Simulation summary

r2SCAN predicts that Mn2BiP (P6_3/mmc) has a strain at the best simple match to GaAs(111) that keeps its symmetry of 4.3 %.